Computed values

When a surface Co atom (bonded to 9 Co, and to S of the adsorbate; level with the adsorbate-free surface's top heavy atom) beside reacted thiophene (rearranged) on bare Co(0001) (coverage 1.19 per nm²) is calculated with r²SCAN+rVV10 (remark: other products may be lower), the length of the shortest cobalt–cobalt bond is 2.40 Å, the largest bond length d(Co–Co) is 2.57 Å and the Co(surface)-S(adsorbate) bond distance is 2.18 Å.